Task: estimate the SevenNet-l3i5+D3(BJ) (machine-learned potential) result for tetragonal SnGa4As2Se (I-42m).
Answer: elastic constant C44 16.99 GPa, Poisson's ratio (Hill average) 0.381, longitudinal speed of sound in a polycrystal 3.958 km/s, transverse speed of sound in a polycrystal 1.736 km/s and elastic Debye temperature 199.7 K

Task: estimate the r²SCAN result for cubic ordered Ca0.25Ba0.75 (Fm-3m).
Answer: elastic constant C44 10.36 GPa, Poisson's ratio (Hill average) 0.240, longitudinal speed of sound in a polycrystal 2.344 km/s, transverse speed of sound in a polycrystal 1.371 km/s and elastic Debye temperature 116.4 K

Task: estimate the PET-OMAD-S (machine-learned potential) result for rhombohedral gold rhodium selenide AuRhSe2 (R-3m).
Answer: elastic constant C44 14.65 GPa, Poisson's ratio (Hill average) 0.377, longitudinal speed of sound in a polycrystal 3.658 km/s, transverse speed of sound in a polycrystal 1.627 km/s and elastic Debye temperature 197.0 K

Q: What does vdW-DF2 give for rhombohedral KHI2 (R-3m) (remark: doubtful: it relaxed to a cell whose proportions differ from the given one's by over 8%)?
A: The elastic constant C44 is -2.00 GPa.

Task: estimate the PET-OMat-S (machine-learned potential) result for tetragonal Ca-Cu-In compound CaCuIn5 (P4/mmm).
Answer: elastic constant C44 12.82 GPa, Poisson's ratio (Hill average) 0.326, longitudinal speed of sound in a polycrystal 2.931 km/s, transverse speed of sound in a polycrystal 1.490 km/s and elastic Debye temperature 170.8 K

Task: estimate the HSE06 result for TaCo2In (Fm-3m).
Answer: elastic constant C44 130.9 GPa, largest spin moment on one atom 1.561 μB, Poisson's ratio (Hill average) 0.235, longitudinal speed of sound in a polycrystal 4.979 km/s, transverse speed of sound in a polycrystal 2.930 km/s and elastic Debye temperature 394.4 K

Task: estimate the PBEsol result for cubic Hf-Nb-Mo compound HfNbMo2 (Fm-3m).
Answer: elastic constant C44 37.62 GPa, Drude plasma energy (mean over directions) 8.163 eV, resistivity times mean free path, ρλ (mean over directions) 5.182 10⁻¹⁶ Ω m², Poisson's ratio (Hill average) 0.385, longitudinal speed of sound in a polycrystal 4.846 km/s and transverse speed of sound in a polycrystal 2.095 km/s

Q: What does SevenNet-0 (machine-learned potential) give for tetragonal SnHg2GeP4 (I-4)?
A: The elastic constant C44 is 22.29 GPa, the Poisson's ratio (Hill average) is 0.358, the longitudinal speed of sound in a polycrystal is 3.812 km/s, the transverse speed of sound in a polycrystal is 1.791 km/s and the elastic Debye temperature is 205.9 K.

Q: What does PET-OMAD-S (machine-learned potential) give for YIn3Cu4O8 (R-3m)?
A: The elastic constant C44 is 15.28 GPa, the highest zone-centre vibration of the computed cell is 662.9 cm⁻¹, the energy of mixing from YCuO2 and InCuO2 in the R-3m structure is 21.15 meV/atom, the Poisson's ratio (Hill average) is 0.380, the longitudinal speed of sound in a polycrystal is 5.343 km/s and the transverse speed of sound in a polycrystal is 2.348 km/s.

Q: What does PET-OMAD-S (machine-learned potential) give for tetragonal magnesium cadmium zinc sulfide Mg2CdZn2S5 (I-4m2)?
A: The elastic constant C44 is 29.88 GPa, the Poisson's ratio (Hill average) is 0.346, the longitudinal speed of sound in a polycrystal is 5.185 km/s, the transverse speed of sound in a polycrystal is 2.517 km/s and the elastic Debye temperature is 302.5 K.

Task: estimate the PBEsol result for rhombohedral ordered Pt3Te1.5Se0.5 (R3).
Answer: elastic constant C44 24.75 GPa, Poisson's ratio (Hill average) 0.374, longitudinal speed of sound in a polycrystal 3.551 km/s, transverse speed of sound in a polycrystal 1.593 km/s and elastic Debye temperature 196.4 K

Task: estimate the PET-OMat-S (machine-learned potential) result for YCoSi (P4/nmm).
Answer: elastic constant C44 58.24 GPa, Poisson's ratio (Hill average) 0.242, longitudinal speed of sound in a polycrystal 5.416 km/s, transverse speed of sound in a polycrystal 3.159 km/s and elastic Debye temperature 402.6 K

Q: What does SevenNet-0 (machine-learned potential) give for rhombohedral V2CSn (R-3m)?
A: The elastic constant C44 is 47.62 GPa, the Poisson's ratio (Hill average) is 0.378, the longitudinal speed of sound in a polycrystal is 5.721 km/s, the transverse speed of sound in a polycrystal is 2.537 km/s and the elastic Debye temperature is 359.2 K.

Q: What does EAM (force field) give for hexagonal Mg-Zr compound MgZr3 (P-6m2)?
A: The elastic constant C44 is 30.82 GPa, the Poisson's ratio (Hill average) is 0.345, the longitudinal speed of sound in a polycrystal is 4.970 km/s, the transverse speed of sound in a polycrystal is 2.416 km/s and the elastic Debye temperature is 285.7 K.

Task: estimate the PET-OMAD-S (machine-learned potential) result for tetragonal lanthanum magnesium silicide LaMgSi (I41md).
Answer: elastic constant C44 30.25 GPa, Poisson's ratio (Hill average) 0.235, longitudinal speed of sound in a polycrystal 5.123 km/s, transverse speed of sound in a polycrystal 3.016 km/s and elastic Debye temperature 342.9 K

Task: estimate the PET-OMat-S (machine-learned potential) result for trigonal Ga6P2AsSb3 (P3m1).
Answer: elastic constant C44 29.40 GPa, Poisson's ratio (Hill average) 0.250, Vickers hardness (empirical estimate) 4.860 GPa, longitudinal speed of sound in a polycrystal 4.422 km/s, transverse speed of sound in a polycrystal 2.553 km/s and elastic Debye temperature 285.6 K

Task: estimate the PET-OMat-S (machine-learned potential) result for rhombohedral ordered K2Se0.5Te0.5 (R-3m).
Answer: elastic constant C44 7.73 GPa, Poisson's ratio (Hill average) 0.282, longitudinal speed of sound in a polycrystal 3.188 km/s, transverse speed of sound in a polycrystal 1.755 km/s and elastic Debye temperature 166.8 K

Q: What does SevenNet-0 (machine-learned potential) give for hexagonal zirconium vanadium carbide Zr2VC (P-6m2)?
A: The elastic constant C44 is 16.14 GPa, the Poisson's ratio (Hill average) is 0.371, the longitudinal speed of sound in a polycrystal is 4.930 km/s, the transverse speed of sound in a polycrystal is 2.235 km/s and the elastic Debye temperature is 294.7 K.

Task: estimate the MACE-MPA-0 (machine-learned potential) result for MgCo2Al3 (P4/mmm).
Answer: elastic constant C44 53.97 GPa and Poisson's ratio (Hill average) 0.264

Q: What does PET-OMat-S+D3(BJ) (machine-learned potential) give for tetragonal Ga2CS (I-42d)?
A: The elastic constant C44 is 91.94 GPa, the Poisson's ratio (Hill average) is 0.237, the longitudinal speed of sound in a polycrystal is 6.378 km/s, the transverse speed of sound in a polycrystal is 3.743 km/s and the elastic Debye temperature is 492.6 K.

Task: estimate the PET-MAD-S 1.6 (machine-learned potential) result for trigonal potassium lithium beryllium phosphide KLiBe2P2 (P-3m1).
Answer: elastic constant C44 27.17 GPa, Poisson's ratio (Hill average) 0.192, longitudinal speed of sound in a polycrystal 7.557 km/s, transverse speed of sound in a polycrystal 4.665 km/s and elastic Debye temperature 592.6 K

Task: estimate the PBEsol result for rhombohedral CuSiAsS (R3m).
Answer: elastic constant C44 36.11 GPa, Poisson's ratio (Hill average) 0.289, longitudinal speed of sound in a polycrystal 5.701 km/s, transverse speed of sound in a polycrystal 3.107 km/s and elastic Debye temperature 388.6 K

Q: What does HSE06 give for Al4PNSb2 (P-4m2)?
A: The elastic constant C44 is 49.83 GPa, the Poisson's ratio (Hill average) is 0.272, the longitudinal speed of sound in a polycrystal is 5.880 km/s, the transverse speed of sound in a polycrystal is 3.290 km/s and the elastic Debye temperature is 396.3 K.

Q: What does MACE-MPA-0 (machine-learned potential) give for tetragonal barium indium gallium telluride BaInGaTe4 (P-42m)?
A: The elastic constant C44 is 12.98 GPa, the Poisson's ratio (Hill average) is 0.222, the longitudinal speed of sound in a polycrystal is 2.553 km/s, the transverse speed of sound in a polycrystal is 1.527 km/s and the elastic Debye temperature is 148.9 K.

Task: estimate the r²SCAN result for cubic Mg-Y-Au-Ag compound MgYAuAg (F-43m).
Answer: elastic constant C44 17.69 GPa, Poisson's ratio (Hill average) 0.397, longitudinal speed of sound in a polycrystal 3.573 km/s, transverse speed of sound in a polycrystal 1.476 km/s and elastic Debye temperature 181.2 K

Task: estimate the MACE-MPA-0 (machine-learned potential) result for Ba4CaTe5 (R-3m).
Answer: elastic constant C44 25.33 GPa, Poisson's ratio (Hill average) 0.246, longitudinal speed of sound in a polycrystal 3.417 km/s, transverse speed of sound in a polycrystal 1.982 km/s and elastic Debye temperature 188.5 K

Q: What does PET-MAD-S 1.6 (machine-learned potential) give for CuTl3P2Te2 (P-4m2)?
A: The elastic constant C44 is 29.00 GPa, the Poisson's ratio (Hill average) is 0.325, the longitudinal speed of sound in a polycrystal is 3.296 km/s, the transverse speed of sound in a polycrystal is 1.679 km/s and the elastic Debye temperature is 181.2 K.

Task: estimate the PET-OMAD-S (machine-learned potential) result for tetragonal ZnRb2GeTe4 (I-42m).
Answer: elastic constant C44 9.28 GPa, Poisson's ratio (Hill average) 0.259, longitudinal speed of sound in a polycrystal 2.583 km/s, transverse speed of sound in a polycrystal 1.473 km/s and elastic Debye temperature 152.2 K

Task: estimate the PET-OMat-S (machine-learned potential) result for hexagonal Y-Al-Ga compound YAlGa (P-6m2).
Answer: elastic constant C44 70.55 GPa, Poisson's ratio (Hill average) 0.237, longitudinal speed of sound in a polycrystal 5.026 km/s, transverse speed of sound in a polycrystal 2.949 km/s and elastic Debye temperature 354.1 K

Q: What does Stillinger-Weber (force field) give for tetragonal ordered Hg0.5Zn0.5Se (I-42d)?
A: The elastic constant C44 is 28.79 GPa, the Poisson's ratio (Hill average) is 0.329, the longitudinal speed of sound in a polycrystal is 3.571 km/s, the transverse speed of sound in a polycrystal is 1.804 km/s and the elastic Debye temperature is 205.0 K.

Q: What does GFN1-xTB (tight binding) give for tetragonal ordered In0.8Al0.2P (I-4m2)?
A: The elastic constant C44 is 34.31 GPa, the Poisson's ratio (Hill average) is 0.330, the Vickers hardness (empirical estimate) is 4.013 GPa, the longitudinal speed of sound in a polycrystal is 4.996 km/s, the transverse speed of sound in a polycrystal is 2.517 km/s and the elastic Debye temperature is 285.9 K.

Q: What does PET-OMat-S+D3(BJ) (machine-learned potential) give for rhombohedral Hg5S2Se2Te (R3m)?
A: The elastic constant C44 is 10.78 GPa, the Poisson's ratio (Hill average) is 0.374, the longitudinal speed of sound in a polycrystal is 2.880 km/s, the transverse speed of sound in a polycrystal is 1.290 km/s and the elastic Debye temperature is 140.9 K.